Calculated properties

compound & space group & method & width of hyperbolic range [eV] & mean interband ε2 from 800 to 2500 nm \\
\hline
Ca$_{2}$Pt$_{3}$Si & P6$_{3}$/mmc & DFT-r2SCAN & 0.00 & 33 \\